When I_Se (3-fold site) in BiSbSeTe2 [Cm, #8] (substitution level 1/6) is calculated with PBE+D3(BJ) (remark: doubtful), the substitution energy is -0.04 eV. When In_Zn in ZnCd2Te3 [P3m1, #156] (substitution level 1/4) is calculated with MACE-MPA-0 (machine-learned potential), the substitution energy is 0.60 eV. We ran PET-OMat-S (machine-learned potential) on Pd_Ag (site 1 of 2) in 4H-elemental silver [P6_3/mmc, #194] (substitution level 1/36) and found that its substitution energy is -0.24 eV. When Bi_Te in Mg3CTe [Pm-3m, #221] (substitution level 1/8) is calculated with vdW-DF-cx (remark: doubtful: it includes the strain energy of another functional's geometry), the substitution energy is 1.62 eV. When Ge_As in CuAu-ordered Ga0.5Al0.5As [P-4m2, #115] (substitution level 1/16) is calculated with DFT (r2SCAN) (remark: doubtful: it includes the strain energy of another functional's geometry), the substitution energy is 1.81 eV. We ran PBE+D3 on Ge_In (site 1 of 3) in ordered In0.75Ga0.25Se0.75S0.25 [P3m1, #156] (+3% biaxial strain in the (0001) plane (indexed on the ordered cell), 1 in 12) (remark: doubtful: it includes the strain energy of another functional's geometry) and found that its substitution energy is 1.28 eV. When Cu_Zn in Zn2SrP2 [P-3m1, #164] (substitution level 1/12) is calculated with AM05, the substitution energy is 0.72 eV. We ran DFT-PBEsol on Si_Ga (site 2 of 4) in ordered In0.2Ga0.8N [R3m, #160] (substitution level 1/12) (remark: doubtful: it includes the strain energy of another functional's geometry) and found that its substitution energy is -0.24 eV. We ran PET-OMat-S (machine-learned potential) on Al substituting for Mo (site 1 of 3) in NbMo3S8 [Pmm2] (1 in 6) (remark: doubtful: it includes the strain energy of another functional's geometry) and found that its substitution energy is 2.52 eV. When Cl substituting for S in Cd2SSe [P3m1] (1 in 9) is calculated with DFT-PBEsol (remark: doubtful: it includes the strain energy of another functional's geometry), the substitution energy is 0.49 eV. When Mo_Nb in L21 AlNi2Nb (substitution level 1/8) is calculated with DFT (r2SCAN) (remark: doubtful: it includes the strain energy of another functional's geometry), the substitution energy is 0.99 eV. We ran DFT (LDA) on Bi_Pb in MgPbSeTe [R3m, #160] (substitution level 1/7) (remark: doubtful: it includes the strain energy of another functional's geometry) and found that its substitution energy is 1.07 eV. When Zr_In in corundum-type indium(III) oxide [R-3c, #167] (substitution level 1/12) is calculated with PET-OMat-S (machine-learned potential), the substitution energy is -4.46 eV. We ran DFT (r2SCAN) on Si_Sb (site 2 of 2) in Ga3As2Sb [P3m1, #156] (substitution level 1/6) (remark: doubtful) and found that its substitution energy is 0.50 eV. We ran DFT (LDA) on Bi_Sn in ordered Sn0.125Ge0.875 [Pmm2, #25] (substitution level 1/4) (remark: doubtful) and found that its substitution energy is 0.77 eV. When Ni_Cu in silver copper sulfide [Cmcm, #63] (substitution level 1/8) is calculated with LAK (remark: doubtful: it includes the strain energy of another functional's geometry), the substitution energy is 0.35 eV. When Br_Se (site 3 of 3) in ordered In0.75Ga0.25Te0.25Se0.75 [P3m1, #156] (substitution level 1/12) is calculated with SevenNet-0+D3(BJ) (machine-learned potential), the substitution energy is -0.40 eV. When Nb substituting for Ti (site 1 of 3) in Ti5Al2C3 [R-3m] (1 in 20) is calculated with DFT (r2SCAN) (remark: doubtful: it includes the strain energy of another functional's geometry), the substitution energy is 0.31 eV. We ran MACE-MPA-0+D3(BJ) (machine-learned potential) on Zn_Al (site 2 of 4) in ordered AlTe0.5Se0.25S0.25 [P3m1, #156] (substitution level 1/16) and found that its substitution energy is 0.45 eV. When Ca substituting for Sc (site 2 of 3) in Sc5GaN6 [P4/mmm] (1 in 20) is calculated with PW91 (remark: doubtful: it includes the strain energy of another functional's geometry), the substitution energy is 3.26 eV. We ran DFT-PBE on Ni_Co in Al4Cu2CoIr [Cmm2, #35] (substitution level 1/4) and found that its substitution energy is 0.24 eV. We ran DFT (r2SCAN) on Al substituting for Co in Na2CoSnO4 [C2/m] (1 in 4) (remark: doubtful: it includes the strain energy of another functional's geometry) and found that its substitution energy is -3.25 eV. We ran r2SCAN+rVV10 on Zn_In in a sheet of ordered In0.25Ga0.75Se (substitution level 1/4) (remark: doubtful: it includes the strain energy of another functional's geometry) and found that its substitution energy is 0.80 eV. When Si_As (site 2 of 4) in Al5GaAs6 [Pmm2, #25] (substitution level 1/12) is calculated with PBE+D3(BJ) (remark: doubtful: it includes the strain energy of another functional's geometry), the substitution energy is 1.80 eV. We ran DFT (r2SCAN) on Al substituting for In in ScInZr2N4 [R3m] (1 in 4) and found that its substitution energy is -2.17 eV. We ran DFT-PBEsol on Sn_In in ordered In0.5Al0.5As0.5Sb0.5 [R3m, #160] (substitution level 1/7) (remark: doubtful: it includes the strain energy of another functional's geometry) and found that its substitution energy is 0.89 eV. When Cu_Pd in fcc palladium (substitution level 1/27) is calculated with PET-OMat-S (machine-learned potential), the substitution energy is -0.26 eV. We ran DFT (LDA) on Cl substituting for S (next to 1 Mo and 2 W) in TaWMo2S8 [Pmm2] (1 in 16) (remark: doubtful: it includes the strain energy of another functional's geometry) and found that its substitution energy is 0.54 eV. When Ge_Si in VHfSi [P4/nmm, #129] (substitution level 1/8) is calculated with AM05 (remark: doubtful: it includes the strain energy of another functional's geometry), the substitution energy is 0.39 eV. When Sb substituting for Te (next to 3 Sc) in Sc2Ge2Te5 [P-3m1] (1 in 20) is calculated with PET-OMat-S (machine-learned potential) (remark: doubtful: it includes the strain energy of another functional's geometry), the substitution energy is 1.95 eV. We ran DFT-PBEsol on S_C in W3Ta2CN4 [P-6m2, #187] (substitution level 1/4) and found that its substitution energy is 0.53 eV. We ran MACE-MPA-0 (machine-learned potential) on Sb_S (site 1 of 2) in ordered HgS0.5Se0.5 [P3m1, #156] (substitution level 1/8) and found that its substitution energy is 0.86 eV.